DFT results

* tetragonal MoSc<sub>2</sub>Si<sub>5</sub> (space group I4mm): PBEsol E<sub>form</sub> -0.36 eV/atom
* cubic SnAuPd (space group F-43m): HSE06 E<sub>form</sub> -0.17 eV/atom
* monoclinic Bi<sub>3</sub>ScAs<sub>4</sub>O<sub>16</sub> (space group P2): r²SCAN E<sub>form</sub> -1.65 eV/atom
* trigonal Cd<sub>2</sub>ZnSTe<sub>2</sub> (space group P3m1): LDA E<sub>form</sub> -0.39 eV/atom
* orthorhombic ScLaC (space group Pmmn): SG4 E<sub>form</sub> -0.27 eV/atom
* Ti3NbCN3 (space group P4/mmm): HSE06 E<sub>form</sub> -1.49 eV/atom
* orthorhombic P<sub>3</sub>Cl (space group Cmc2<sub>1</sub>): r²SCAN+D3(BJ) (remark: doubtful) E<sub>form</sub> 0.06 eV/atom
* cubic SnAuNi<sub>2</sub> (space group Fm-3m): BEEF-vdW E<sub>form</sub> -0.10 eV/atom
* cubic CuPd<sub>2</sub>Mg (space group Fm-3m): HSE06 (remark: doubtful: it includes the strain energy of another functional's geometry) E<sub>form</sub> -0.63 eV/atom
* orthorhombic ZnCu<sub>2</sub>Mg<sub>3</sub> (space group Cmmm): PET-OMat-S (machine-learned potential) E<sub>form</sub> -0.09 eV/atom
* KLiTlSb (space group R3m): PBEsol E<sub>form</sub> -0.37 eV/atom
* monoclinic BiHgZn<sub>2</sub>I<sub>3</sub> (space group Pm): PET-OMAD-S (machine-learned potential) (remark: doubtful: it relaxed to a cell whose proportions differ from the given one's by over 8%) E<sub>form</sub> -0.33 eV/atom
* monoclinic YLaRbKTe<sub>4</sub> (space group P2/m): HSE06 E<sub>form</sub> -1.66 eV/atom
* orthorhombic Pd<sub>2</sub>GeSi (space group Pmc2<sub>1</sub>): r²SCAN+rVV10 E<sub>form</sub> -0.47 eV/atom
* tetragonal Al<sub>2</sub>WMo<sub>3</sub>Ti<sub>6</sub> (space group I4mm): r²SCAN E<sub>form</sub> -0.22 eV/atom
* hexagonal AlMo<sub>2</sub>TaB<sub>8</sub> (space group P6/mmm): r²SCAN E<sub>form</sub> -0.34 eV/atom